Calculated properties

crystal; space group; theory; stiffness matrix element C44 [GPa]; isotropic Poisson ratio (VRH); polycrystalline longitudinal sound velocity [km s⁻¹]; polycrystalline shear wave velocity [km s⁻¹]; elastic Debye temperature θD [K]
Ca₂K₅P₃; I4/mmm; MACE-MPA-0+D3(BJ) (machine-learned potential); 16.21; 0.235; 4.893; 2.879; 308.8